Simulation summary

Compound & Symmetry & System & Functional & Remark & Result \\
\hline
amorphous mixed oxide of indium, gallium and zinc in the atomic proportions 2:1:3 & - & O atom (bonded to 1 In, 1 Ga and 2 Zn; 3.80 Å from the defect) at interstitial H (charge -1; as a hydroxyl; nearest metals Zn at 2.4 Å, Zn at 2.5 Å, In at 2.6 Å, In at 2.6 Å and In at 2.7 Å) & LAK on r2SCAN geometries & such values missed their lab check; a learned potential made the glass; metals trap two of the electrons, and in HSE06 such forms are almost never as stable as charge +1; includes a lasting rearrangement of the glass; the sign means little, as η is near 1 & quadrupole coupling C_Q of ¹⁷O -1.95 MHz \\
isolated AlN(0001) slab of 6 cation planes built from the P6_3mc wurtzite phase & - & adsorption of OH⁻ at the positive polar face and H⁺ at the opposite face, each at an areal density of 2 per 33 Å², 2×2 cell & r2SCAN+rVV10 & not checked against measurements & spacing between cation layers 1 and 2 (counted from the polarization's positive face) 2.552 Å; spacing between cation layers 2 and 3 (counted from the polarization's positive face) 2.433 Å; spacing between cation layers 3 and 4 (counted from the polarization's positive face) 2.442 Å; spacing between cation layers 4 and 5 (counted from the polarization's positive face) 2.444 Å; spacing between cation layers 5 and 6 (counted from the polarization's positive face) 2.432 Å \\
RuO$_4$/anatase TiO$_2$(101) adsorption system with a bare substrate & - & associative (non-dissociative) adsorption at 0.86 nm⁻² & r2SCAN+rVV10 & - & net Bader charge on the adsorbate -0.05 e; vacuum level shift on adsorption -0.38 eV \\
(130)-twin boundary in the C54 form of TiSi$_2$ & - & axis convention a < b < c (shortest to longest) & DFT-r2SCAN & - & radius of the largest interstitial hole, to the nearest nucleus 1.82 Å \\
amorphous InGaZnO$_4$ (a-InGaZnO$_4$) & - & Zn atom (bonded to 4 O; 3.58 Å from the defect) at interstitial H (charge +1; as a hydroxyl; nearest metals Zn at 2.3 Å, Ga at 2.4 Å, Zn at 2.8 Å, In at 3.0 Å and Ga at 3.1 Å) & DFT-r2SCAN & not checked against measurements; a learned potential made the glass; the structure isn't a minimum in HSE06; includes a lasting rearrangement of the glass; without the cell's charged background, about 0.2 eV higher per unit of positive charge; with the core hole its sign may differ & initial-state Zn 1s binding-energy shift (relative to its element's mean in the defect-free film) 0.43 eV; initial-state Zn 1s binding-energy shift (relative to the same atom without the defect) 0.05 eV \\
gas-phase reaction AsCl2I → AsCl2 + I & - & - & a collision-limit estimate on PBE0-D3(BJ) & not checked against measurements & log10 of an upper bound on the high-pressure rate constant in s⁻¹ (200 °C) -4.8; log10 of an upper bound on the high-pressure rate constant in s⁻¹ (300 °C) -1.1; log10 of an upper bound on the high-pressure rate constant in s⁻¹ (400 °C) 1.4 \\
Co(EtCp)2 adsorbed on Al/Co-terminated CoAl(110) & - & - & rev-vdW-DF2 & - & shortest bond from adsorbate C to surface Co 2.08 Å; shortest bond from adsorbate C to surface Al 2.41 Å; shortest bond from adsorbate H to surface Co 1.69 Å; longest C-C bond length within the adsorbate 1.53 Å; longest Co-C bond length within the adsorbate 2.29 Å; C-H bond length within the adsorbate 1.19 Å \\
gaseous SiMe(NH2)3 & - & name: triamino(methyl)silane & ωB97M-V without VV10//ωB97X-D3(BJ) & - & dipole moment 0.75 D \\
amorphous In-Zn oxide (In:Zn = 5:1) & - & In atom (bonded to 5 O; 3.48 Å from the defect) at interstitial H (charge +1; as a hydroxyl; nearest metals In at 2.6 Å, In at 2.7 Å, In at 2.7 Å, In at 2.8 Å and In at 3.0 Å) & DFT-r2SCAN & not checked against measurements; a learned potential made the glass; without the cell's charged background, about 0.2 eV higher per unit of positive charge; with the core hole its sign may differ & initial-state In 1s binding-energy shift (relative to its element's mean in the defect-free film) 0.53 eV; initial-state In 1s binding-energy shift (relative to the same atom without the defect) -0.05 eV \\
wurtzite GaN & P63mc & Ni on Ga's site, charge 0, spin 3/2, about C3v symmetry, nucleus: Ga with 4 N at 1.94 to 1.96 Å, 3.17 Å from the atom with the most spin, mean of 3 alike, the higher in isotropic coupling's size of 2 such & DD-PBE0 on HSE06 geometries & - & quadrupole coupling eQVzz/h of ⁶⁹Ga 3.27 MHz; net spin on the atom (in its Voronoi cell) 0.005 electrons \\
Xe-graphene system (single atom, defect-free sheet, no substrate) & - & - & r2SCAN+rVV10 & bonds of the sheet break open & zero-point correction to the energy relative to the free gas (at the transition state for passing through) 0.026 eV \\
amorphous In-Ga-Zn oxide (In:Ga:Zn = 3:2:1) & - & O atom (bonded to 3 In; 2.86 Å from the defect) at an O vacancy holding one H (charge -1; as H on metal; the missing O was bonded to 3 In and 1 Ga; nearest metals Ga at 1.6 Å, In at 1.7 Å, In at 2.3 Å, In at 2.5 Å and Ga at 3.7 Å) & LAK on r2SCAN geometries & such values missed their lab check; a learned potential made the glass; it may ionize in a larger cell; metals trap two of the electrons, and in HSE06 such forms are almost never as stable as charge +1 & quadrupole coupling C_Q of ¹⁷O 5.36 MHz \\
gadolinium-doped Hf$_{0.5}$Zr$_{0.5}$O$_2$ in the polar Pca2_1 phase, Gd on 6.25% of cation sites with compensating V_O on 1.56% of O sites & - & epitaxially strained to the (001) plane of the polar phase at +3% biaxial strain, in its own lowest-energy orientation, single Hf$_{15}$Zr$_{15}$Gd$_2$O$_{63}$ SQS & DFT-r2SCAN & not checked against measurements & shortest edge of the pseudocubic cell 4.992 Å; middle edge of the pseudocubic cell 5.222 Å; longest edge of the pseudocubic cell 5.443 Å \\
F⁻ formation from gaseous TaHF$_4$ by electron-induced ion-pair dissociation, leaving TaHF$_3$⁺ & - & - & PBE0-D3(BJ)//ωB97X-D3(BJ) & not checked against measurements & thermochemical threshold energy at 0 K 10.37 eV \\
Lu5Ir2 & C2/c & r2SCAN structure, axes b < c < a & r2SCAN + SOC & - & mean Fermi velocity 1.79 ×10⁵ m/s \\
aqueous cleavage of the Ge-Ge bond of GeH2(GeH3)-GeH3 (a cluster model of germanium) by acid hydrolysis with H3O⁺ & - & 3 further explicit waters, etchant at 1 mol/L, an alternative to the lowest path found, dissociative path & r2SCAN-D4/SMD//B3LYP-D4 & this method missed its lab check; rough, as a constrained structure stands in for a saddle; ωB97M-V's barriers for Ge and SiGe are far above those from measured etch rates & Gibbs energy barrier at 25 °C (largest rise from the reactants or any minimum reached first) 185.3 kJ/mol \\
one W atom on free-standing pristine monolayer InSe & - & - & rev-vdW-DF2 on r2SCAN+rVV10 geometries & the same calculation in r2SCAN+rVV10 missed its lab check & binding energy (at its deepest site, against the free atom, positive if bound) 4.03 eV; energy relative to the free atom (at the transition state for passing through) -1.42 eV \\
gas-phase dissociation Sn(tBu)(NMe2)3 → Sn(NMe2)3 + tBu & - & - & ωB97M-V//ωB97X-D3(BJ) & not checked against measurements & bond dissociation energy at 0 K 2.29 eV \\
free-standing (110) slab of monoclinic (P21/c) Hf$_{0.5}$Zr$_{0.5}$O$_2$ with 8 cation layers & - & Hf and Zr alternating from plane to plane, clean and uncapped & r2SCAN+rVV10 & not checked against measurements & mean bond length in cation layer 1 (counted from the face with the higher vacuum level) 2.070 Å; mean bond length in cation layer 2 (counted from the face with the higher vacuum level) 2.129 Å; mean bond length in cation layer 3 (counted from the face with the higher vacuum level) 2.125 Å; mean bond length in cation layer 4 (counted from the face with the higher vacuum level) 2.131 Å; mean bond length in cation layer 5 (counted from the face with the higher vacuum level) 2.131 Å; mean bond length in cation layer 6 (counted from the face with the higher vacuum level) 2.125 Å \\
SiCl$_2$SiCl$_3$(ads) → SiCl$_3$(ads) + SiCl$_2$(ads) on PtSi(011) with Si termination, axes b < a < c & - & - & r2SCAN+rVV10//rev-vdW-DF2 & not checked against measurements & reaction energy (each species adsorbed separately) -0.56 eV \\
inward hopping of N atoms at the Al-terminated (001) facet of θ-CuAl$_2$ & - & most weakly bound N adatom at a coverage of 5.5 atoms/nm² (4 per cell), the rest remaining adsorbed, from its most stable surface site to its most stable subsurface site within 2.15 Å of the surface & RPBE on rescaled rev-vdW-DF2 geometries & not checked against measurements; the saddle leads to a state with a displaced host atom & overall barrier (without zero-point energy) 1.67 eV \\
ordered inverse spinel dizinc stannate & P4$_1$22 & Na$_{i}$ defect & DD-RSH-CAM + a hydrogenic model with r2SCAN's band mass & a lower state may be missing; the host's gap may be too wide; this method missed its lab check & transition level above valence band (+1/0) 4.75 eV; transition level below conduction band (+1/0) 0.03 eV \\
dissociation of [Ga(C$_2$H$_6$O$_7$P$_2$)(H$_2$O)$_4$]⁺ into [Ga(C$_2$H$_6$O$_7$P$_2$)(OH)(H$_2$O)$_3$] and H⁺ in aqueous solution & - & ligand, in any protonation state: 1-hydroxyethane-1,1-diphosphonate & PBE0-D3(BJ)/SMD//B3LYP-D4 with 12 explicit outer waters & the same calculation in ωB97M-V/SMD missed its lab check; the method's mean absolute error on like measurements is 2.2 log units & pKa at 25 °C 4.2 \\
calcium- and titanium-codoped wurtzite AlN, with 12.5% and 12.5% of cation sites occupied, respectively & - & single-domain, fully relaxed Al$_{36}$Ca$_6$Ti$_6$N$_{48}$ supercell, one special quasi-random structure & DFT (LDA) & not checked against measurements & piezoelectric constant e33 1.88 C/m²; piezoelectric constant e31 -0.60 C/m²; piezoelectric constant e15 -0.33 C/m²; piezoelectric constant e31,f of a clamped film -1.52 C/m² \\